When wurtzite SiC (wurtzite-type initial configuration) is calculated with PW91, the total energy with respect to the R3m structure is 4.80 meV/atom.